Calculated properties

formula	space group	system	theory	remark	result
CsCl-type PdIn	-	+1.6% uniaxial strain along [110]	SevenNet-l3i5 (machine-learned potential)	without LO-TO splitting	ω_max(Γ) 128 cm⁻¹
RbNaPH	P3m1, trigonal	-	PBEsol	-	ΔE_f -0.33 eV atom⁻¹
La3Ga2	I4/mmm	+3% biaxial strain in the (001) plane	SCAN+rVV10	doubtful	energy relative to the unstrained structure 5.727 meV/atom
ordered Mg₀.₂₅Zn₀.₇₅SnAs₂	P1, triclinic	-	HSE06	-	V/N 26.1 Å3/atom
Ba₂LaTaO₆	C2/m, monoclinic	at 2.5 GPa	ωB97X	-	calculated electronic band gap 10.26 eV
LiAuH₂	R3̄m, rhombohedral	-	mBJ	-	average electron effective mass 0.17 m_e
CsKBe2Br6	Cm	+1.5% biaxial strain in the (100) plane, other dimensions held	SevenNet-l3i5 (machine-learned potential)	-	energy relative to the unstrained structure 1.094 meV/atom; average in-plane normal stress (+ tensile, − compressive) 0.318 GPa
Ru₃Mo₃Al₂	R32, rhombohedral	-	HSE06	-	bulk modulus 254 GPa